DFT results

[HISS] RhCu5 (space group P2/m): V/N = 12.2 Å³ per atom
[WC] MoCr8 (space group I4/mmm) (remark: doubtful: it includes the strain energy of another functional's geometry): enthalpy of formation = 0.06 eV/atom
[HSE] orthorhombic SiGe (space group Amm2, No. 38), +4.5% shear strain between [100] and [001]: mean nearest-neighbor separation = 2.380 Å, shortest Si–neighbor distance in the first coordination shell = 2.360 Å, longest Si–neighbour distance in the first coordination sphere = 2.431 Å
[HISS] orthorhombic CClN (space group Pmmn, No. 59), at 6 GPa: computed Eg = 6.91 eV